{"formula": "Cs2LiCrBr6", "sg": "P-3m1, trigonal", "case": "(10-10) facet, 12.9-Å-thick slab", "xc": "SevenNet-0 (machine-learned potential)", "γ_surf [J m-2]": 0.1}
{"formula": "ordered InP0.4As0.2Sb0.4", "sg": "Cm, monoclinic", "case": "neutral indium on the phosphorus site (In_P), pure-element reservoirs, 30-atom supercell", "xc": "r²SCAN", "remark": "doubtful", "defect formation energy [eV]": 2.0}
{"formula": "magnesium boronitride", "sg": "P4/mmm, tetragonal", "case": "substitutional cobalt impurity at the boron site (Co_B), 1 of 8 replaced", "xc": "r²SCAN", "a-axis lattice constant [Å]": 3.084, "c [Å]": 7.892, "average nearest-neighbor distance at the 2-coordinate dopant site [Å]": 1.745, "ΔV_atom/V_atom [%]": 0.585}
{"formula": "BeCd2SeTe2", "sg": "Imm2", "case": "(010) surface, 8.5 Å film", "xc": "TASK", "ionization potential [eV]": 5.2}